## added fluorine atom in amorphous Ir45Ta55, single amorphous cell, rate-limiting saddle of the minimum-barrier percolation path, nearby Ta at 2.03, 2.12, 2.15 and 2.40 Å, without ZPE correction
RPBE on rescaled r²SCAN geometries results
remark: not checked against measurements; for H in metallic glasses such barriers are mostly above the measured ones; a learned potential made the glass
activation energy of permeation (per atom, from F2 gas): 0.10 eV

## added chlorine atom in amorphous Ir45Ta55, one cell, TS of the lowest-barrier percolation pathway, neighbors Ir–2.27 Å, Ta–2.31/2.34/2.40/2.49/2.90 Å, ZPE neglected
DFT-r2SCAN results
remark: not checked against measurements; for H in metallic glasses such barriers are mostly above the measured ones; a learned potential made the glass
activation energy of permeation (per atom, from Cl2 gas): 3.55 eV

## added oxygen atom in amorphous ZrB2, mean over sampled cells, zero-point vibrations neglected
RPBE on rescaled r²SCAN geometries results
remark: not checked against measurements; a cell of the glass isn't fully settled; the settled glass's own saddles weren't calculated, which makes the barrier unsure; for H in metallic glasses such barriers are mostly above the measured ones; a learned potential made the glass
activation energy of permeation (per atom, from triplet O2 gas): -0.82 eV

## added oxygen atom in amorphous Hf41Si11N48, one supercell, rate-limiting saddle of the lowest-barrier percolating path, Si at 1.90 Å and Hf at 2.02 and 2.15 Å nearby, without ZPE
RPBE on rescaled r²SCAN geometries results
remark: not checked against measurements; the glass itself settled at a saddle, which makes this unsure; for H in metallic glasses such barriers are mostly above the measured ones; a learned potential made the glass
activation energy of permeation (per atom, from triplet O2 gas): -2.04 eV

## added helium atom in amorphous WN, mean over sampled cells, zero-point vibrations neglected
DFT-r2SCAN results
remark: not checked against measurements; for H in metallic glasses such barriers are mostly above the measured ones; a learned potential made the glass
activation energy of permeation (per atom, from He gas): 3.71 eV
activation energy of diffusion: 2.96 eV

## an extra O atom in amorphous Ti60Ni40, in one cell, at the highest saddle of the easiest endless path, with nearby atoms Ti 1.93, Ni 1.96, Ti 1.97, Ti 2.08 Å away, without zero-point energy
PBEsol on rescaled r²SCAN geometries results
remark: not checked against measurements; for H in metallic glasses such barriers are mostly above the measured ones; a learned potential made the glass
activation energy of permeation (per atom, from triplet O2 gas): -3.80 eV
activation energy of diffusion: 1.91 eV

## added sulfur atom in amorphous WN, single-cell result, rate-determining transition state of the easiest path percolating through the periodic cell, local environment N 1.62, W 2.19, W 2.19, W 2.73 Å, without zero-point energy
RPBE on rescaled r²SCAN geometries results
remark: not checked against measurements; for H in metallic glasses such barriers are mostly above the measured ones; a learned potential made the glass
activation energy of permeation (per atom, from triplet S2 gas): 4.53 eV
activation energy of diffusion: 5.21 eV

## added carbon atom in amorphous W2C, in one cell, at the highest saddle of the easiest endless path, with nearby atoms C 1.90, C 1.91, W 2.04, W 2.07, W 2.16, W 2.21, W 2.48 Å away, without zero-point energy
RPBE on rescaled r²SCAN geometries results
remark: not checked against measurements; exchange with the host's own atoms wasn't searched, and may be easier; for H in metallic glasses such barriers are mostly above the measured ones; a learned potential made the glass
activation energy of permeation (per atom, from diamond): 2.05 eV
activation energy of diffusion: 2.40 eV

## added boron atom in amorphous Ru50Ta50, mean over sampled cells, zero-point vibrations neglected
PBEsol on rescaled r²SCAN geometries results
remark: not checked against measurements; one hop may have a higher saddle; an unconverged hop may be higher; a learned potential made the glass
activation energy of permeation (per atom, from α-rhombohedral B): 0.64 eV
activation energy of diffusion: 2.00 eV

## added fluorine atom in amorphous Ru80P20, mean over sampled cells, zero-point vibrations neglected
PBEsol on rescaled r²SCAN geometries results
remark: not checked against measurements; leaves out a cell with no converged saddle; for H in metallic glasses such barriers are mostly above the measured ones; a learned potential made the glass
activation energy of permeation (per atom, from F2 gas): 1.34 eV

## an extra H atom in amorphous Cu60Zr40, in one cell, at the highest saddle of the easiest endless path, with nearby atoms Cu 1.62, Zr 1.97, Zr 1.98, Zr 2.46 Å away, without zero-point energy
DFT-r2SCAN results
remark: this method missed its lab check on diffusion barriers; for H in metallic glasses such barriers are mostly above the measured ones; a learned potential made the glass
activation energy of permeation (per atom, from H2 gas): -0.11 eV
activation energy of diffusion: 0.80 eV

## added chlorine atom in amorphous Ru70Ta30, in one cell, at the highest saddle of the easiest endless path, with nearby atoms Ru 2.27, Ru 2.28, Ru 2.31, Ta 2.46, Ru 2.60, Ru 2.69, Ta 2.93 Å away, without zero-point energy
RPBE on rescaled r²SCAN geometries results
remark: not checked against measurements; an unconverged hop may be higher; for H in metallic glasses such barriers are mostly above the measured ones; a learned potential made the glass
activation energy of permeation (per atom, from Cl2 gas): 3.14 eV
activation energy of diffusion: 1.87 eV

## added fluorine atom in amorphous Al60Ti40, in one cell, at the highest saddle of the easiest endless path, with nearby atoms Al 2.01, Al 2.04, Ti 2.06, Ti 2.26, Ti 2.30 Å away, without zero-point energy
PBEsol on rescaled r²SCAN geometries results
remark: not checked against measurements; the chain of hops may not join up in DFT; for H in metallic glasses such barriers are mostly above the measured ones; a learned potential made the glass
activation energy of permeation (per atom, from F2 gas): -1.91 eV
activation energy of diffusion: 1.59 eV

## an extra O atom in amorphous Ni60Nb40, in one cell, at the highest saddle of the easiest endless path, with nearby atoms Ni 1.89, Nb 2.02, Nb 2.03, Ni 2.17, Nb 2.29, Nb 2.57 Å away, without zero-point energy
PBEsol on rescaled r²SCAN geometries results
remark: not checked against measurements; an unconverged hop may be higher; for H in metallic glasses such barriers are mostly above the measured ones; a learned potential made the glass
activation energy of permeation (per atom, from triplet O2 gas): -2.01 eV

## added fluorine atom in amorphous Ta50N32O18, one supercell, rate-limiting saddle of the lowest-barrier percolating path, Ta at 1.99 and 2.12 Å and N at 2.28 Å nearby, without ZPE
DFT-r2SCAN results
remark: not checked against measurements; for H in metallic glasses such barriers are mostly above the measured ones; a learned potential made the glass
activation energy of permeation (per atom, from F2 gas): -1.62 eV
activation energy of diffusion: 2.58 eV

## added fluorine atom in amorphous Ru72B28, in one cell, at the highest saddle of the easiest endless path, with nearby atoms Ru 2.06, Ru 2.08, Ru 2.08, Ru 2.14, Ru 2.60 Å away, without zero-point energy
PBEsol on rescaled r²SCAN geometries results
remark: not checked against measurements; for H in metallic glasses such barriers are mostly above the measured ones; a learned potential made the glass
activation energy of permeation (per atom, from F2 gas): 1.77 eV